Calculated properties

At the MACE-MPA-0 (machine-learned potential) level, a (100)-oriented surface of Ba$_{4}$SbBiO (I4mm) (10.4 Å slab) shows a surface energy γ of 0.41 J m⁻².
According to PET-OMat-S (machine-learned potential), a (110)-oriented surface of Sc$_{2}$MoMn (P4mm) (6.4 Å slab) has a surface energy γ of 1.36 J m⁻².
According to DFT-PBEsol, a (101)-oriented surface of Sr$_{2}$Sb$_{2}$Te (I4/mmm) (12.5 Å slab) has a surface energy γ of 0.44 J m⁻².
According to r2SCAN+SOC, InGaAl₃P₅ (100) (Imm2, no. 44) (7.8 Å thick layer) (remark: doubtful: it includes the strain energy of another functional's geometry) has a surface energy γ of 0.93 J m⁻².
At the DFT-r2SCAN level, a (100)-oriented surface of SnSi$_{4}$C (Imm2) (3.6 Å slab) shows a surface energy γ of 0.82 J m⁻².
According to DFT-PBEsol, a (10$\bar{1}$0)-oriented surface of V$_{3}$Mo$_{3}$Sb$_{2}$ (R32) (4.1 Å slab) has a surface energy γ of 1.98 J m⁻².
According to DFT-r2SCAN, a (110)-oriented surface of WAlO$_{4}$ (C2/m) (9.7 Å slab) has a surface energy γ of 1.62 J m⁻².
At the DFT-PBEsol level, the (110) surface of CoPtNi3Al3 (P4mm) (6.0 Å film) shows a surface energy γ of 2.05 J m⁻².
At the r2SCAN+D3(BJ)-ATM level, the (110) surface of VAgAl2 (P4/mmm) (9.7 Å film) shows a surface energy γ of 1.78 J m⁻².
At the DFT-HSE06 level, a (311)-oriented surface of BaBi$_{3}$ (Pm$\bar{3}$m) (9.1 Å slab) (remark: doubtful: it includes the strain energy of another functional's geometry) shows a surface energy γ of 0.27 J m⁻².
At the r2SCAN+SOC level, a (100)-oriented surface of Ti$_{2}$Se (C2/m) (13.7 Å slab) (remark: doubtful: it includes the strain energy of another functional's geometry) shows a surface energy γ of 1.01 J m⁻².
At the LDA (VWN) level, a (010)-oriented surface of MoRuAl$_{4}$ (Cmmm) (12.7 Å slab) (remark: doubtful: it includes the strain energy of another functional's geometry) shows a surface energy γ of 1.19 J m⁻².
According to DFT-HSE06, a (110)-oriented surface of Sc$_{2}$Pd$_{2}$Ge (C2/c) (9.5 Å slab) (remark: doubtful: it includes the strain energy of another functional's geometry) has a surface energy γ of 1.58 J m⁻².
According to DFT-r2SCAN, a (111)-oriented surface of Hf$_{6}$Zr$_{2}$N (Fm$\bar{3}$m) (15.4 Å slab) has a surface energy γ of 1.89 J m⁻².
According to vdW-DF2, a (010)-oriented surface of KBa$_{2}$BiO$_{5}$ (Immm) (12.9 Å slab) (remark: doubtful: it includes the strain energy of another functional's geometry) has a surface energy γ of 0.95 J m⁻².
At the PET-OMat-S (machine-learned potential) level, a (11$\bar{2}$0)-oriented surface of YNbN$_{2}$ (P6$_{3}$/mmc) (7.9 Å slab) shows a surface energy γ of 2.05 J m⁻².